Calculated properties

Compound, Symmetry, System, Functional, Remark, Bader charge of the B atom (defect charge +4) [e]
bixbyite In2O3, Ia-3, "B on In's site, on the 24d site with 6 O neighbours at a mean 2.19 Å", r2SCAN meta-GGA, this charge state isn't settled, 2.40